Calculated properties

| crystal | theory | remark | form. energy [eV per atom] |
|---|---|---|---|
| Ge24Te14.4S61.6 glass (at.%) | r2SCAN+D3 | a learned potential made the glass | -0.175 |